{"compound": "monoclinic K3NaRh2O6", "space_group": "C2/m", "method": "r²SCAN", "nearest-neighbour Rh–O distance [angstrom]": 2.04, "nearest-neighbour Na–O distance [angstrom]": 2.30, "nearest-neighbour K–O distance [angstrom]": 2.52}
{"compound": "CaLa2Ni4Al2", "space_group": "C2/m", "method": "r²SCAN", "number of electrons in occupied 5d states per La atom": 2.4, "EF-referenced center of mass of the occupied La 5d partial DOS [eV]": -2.03, "number of electrons in occupied 4f states per La atom": 0.2, "EF-referenced center of mass of the occupied La 4f partial DOS [eV]": -1.53, "number of electrons in occupied 3d states per Ni atom": 8.9, "EF-referenced center of mass of the occupied Ni 3d partial DOS [eV]": -1.83}
{"compound": "La10Si8N3", "space_group": "P-62m", "method": "r²SCAN", "formation enthalpy [eV per atom]": -1.04}
{"compound": "monoclinic Ge3As2P", "space_group": "C2/m", "method": "r2SCAN+rVV10", "modulus of elasticity in shear [GPa]": 25.2, "E [GPa]": 60.4, "Poisson ratio (ν)": 0.20, "density [g/cm³]": 4.80, "bulk modulus −V(∂P/∂V) [GPa]": 21.5, "universal elastic anisotropy index": 4.9}
{"compound": "KPbMnCl6", "space_group": "C2/c", "method": "r2SCAN+U+rVV10", "energy above the hull (EAH) [meV per atom]": 72, "density [g/cm³]": 3.26, "heat of formation with spin-orbit effects included [eV per atom]": -1.449}
{"compound": "V5Mo2Ir", "space_group": "I4/mmm", "method": "r²SCAN", "average partial charge on vanadium by Bader partitioning [e]": 0.66, "average partial charge on molybdenum by Bader partitioning [e]": -0.59, "average partial charge on iridium by Bader partitioning [e]": -2.14}
{"compound": "monoclinic Co4Si5", "space_group": "P2_1/m", "method": "r²SCAN", "interband ε2 at 3 eV": 15, "interband ε2 at 5 eV": 15}
{"compound": "hexagonal Nb2Mn3Si", "space_group": "P6_3/mmc", "method": "r²SCAN", "number of electrons in occupied 4d states per Nb atom": 4.3, "EF-referenced center of mass of the occupied Nb 4d partial DOS [eV]": -2.29, "number of electrons in occupied 3d states per Mn atom": 5.9, "EF-referenced center of mass of the occupied Mn 3d partial DOS [eV]": -2.00, "number of electrons in occupied 3p states per Si atom": 3.1, "EF-referenced center of mass of the occupied Si 3p partial DOS [eV]": -3.93}
{"compound": "BaAuZn2Al", "space_group": "Imm2", "method": "r²SCAN", "energy width ΔE of the hyperbolic window [eV]": 0.00, "⟨ε2^inter⟩ (800–2500 nm)": 36}
{"compound": "CdPH", "space_group": "Ama2", "method": "r²SCAN", "magnitude of e²qQ/h at the H site [MHz]": 0.122, "highest zero-field quadrupole resonance frequency of the H nuclei [MHz]": 0.092}
{"compound": "trigonal CaPdSeO6", "space_group": "P312", "method": "r²SCAN", "electron effective mass [m₀]": 3.60}
{"compound": "monoclinic KAsBr4", "space_group": "C2/c", "method": "r2SCAN+rVV10 shifted to the HSE06 gap", "refractive index extrapolated to infinite wavelength": 2.13, "optical dielectric constant": 4.53, "refractive index at 589 nm": 2.26, "long-wavelength birefringence": 0.122, "birefringence at a wavelength of 589 nm": 0.162, "νd": 11}
{"compound": "rhombohedral In2BiTe", "space_group": "R-3m", "method": "r2SCAN+rVV10", "modulus of elasticity in shear [GPa]": 20.4, "E [GPa]": 54.1, "Poisson ratio (ν)": 0.32, "density [g/cm³]": 7.90, "bulk modulus −V(∂P/∂V) [GPa]": 50.9, "universal elastic anisotropy index": 1.1}
{"compound": "orthorhombic Ca2ZnAs2", "space_group": "Ibam", "method": "r²SCAN", "band-gap shift per unit pressure [meV/GPa]": -30.1, "calculated bandgap volume deformation potential αV [eV]": 1.68, "calculated change in the smallest direct energy gap per unit volumetric strain [eV]": 1.45, "bulk modulus −V(∂P/∂V) [GPa]": 55.8}
{"compound": "monoclinic K4RhO4", "space_group": "C2/m", "method": "r²SCAN", "electron DOS effective mass [m₀]": 12, "effective density of states for electrons at T = 300 K [cm⁻³]": 9.9e+20, "energy separation to the next conduction band of the same spin [eV]": 0.00, "mh* [m₀]": 27, "mh* (DOS) [m₀]": 15, "VB effective density of states at 300 K [cm⁻³]": 1.4e+21}
{"compound": "monoclinic AlNSeBr3", "space_group": "P2_1/c", "method": "r2SCAN+rVV10", "EFG tensor eigenvalue Vzz for Al [×10²¹ V/m²]": 1.19, "ηQ(Al)": 0.72, "magnitude of e²qQ/h at the Al site [MHz]": 4.20, "highest zero-field quadrupole resonance frequency of the Al nuclei [MHz]": 1.16, "EFG tensor eigenvalue Vzz for N [×10²¹ V/m²]": 5.21, "ηQ(N)": 0.24}